Calculated properties

* C₁₅H₁₆N₂OS (space group P2₁): HSE06 theoretical minimum vertical gap between the valence and conduction bands 4.25 eV, theoretical electronic band gap Eg with SOC included 4.25 eV
* Ca₄Ag₃In (space group R3̄m): r2SCAN E_form -0.36 eV/atom